Simulation summary

Q: What does RPBE//rev-vdW-DF2 give for the reaction Ru(chd)(CO)3* → Ru(CO)3* + chd* on Ru(0001) precovered with 7.5 CO per nm² (1.59 nm² cell, chd: 1,3-cyclohexadiene) (remark: the barrier may be too high, as the path starts above the reactants' lowest state; the path may rise further; only an estimate, as no saddle converged)?
A: The energy of the activated complex relative to the reactant in the gas phase is 3.59 eV.

Q: What does r²SCAN+rVV10//rev-vdW-DF2 give for the reaction Rh(acac)(cod)* → Rh(CH3C(O)CHC(CH2)O)(cod)* + H* on Rh(111) precovered with 23.5 B per nm² (1.57 nm² cell, acac: acetylacetonate, cod: 1,5-cyclooctadiene) (remark: the same calculation in rev-vdW-DF2 missed its lab check on clean surfaces' barriers; the layer has a lower arrangement that the search missed; the surface itself rearranges; the search may have missed a lower arrangement of the layer; the slab's lower magnetic state isn't used)?
A: The energy of the activated complex relative to the reactant in the gas phase is -1.48 eV.

Q: What does r²SCAN+rVV10//rev-vdW-DF2 give for the reaction Al(CH3)2Cl* → Al(CH3)2* + Cl* on Al-terminated RuAl(100) precovered with 16.7 O per nm² (1.07 nm² cell) (remark: the same calculation in rev-vdW-DF2 missed its lab check on clean surfaces' barriers; the layer has a lower arrangement that the search missed; the surface itself rearranges; counts from the reactant's rearranged layer; any barrier to entering the layer is left out)?
A: The energy of the activated complex relative to the reactant in the gas phase is -2.67 eV.

Q: What does rev-vdW-DF2 give for the reaction MoHCp(CO)3* → MoHCp(CO)2* + CO* on Mo(110) precovered with 11.4 O per nm² (1.75 nm² cell) (remark: this method missed its lab check on clean surfaces' barriers; the layer has a lower arrangement that the search missed)?
A: The energy of the activated complex relative to the reactant in the gas phase is -2.43 eV and the ΔE_a,app (covered − clean), with gas-phase reference states is 3.02 eV.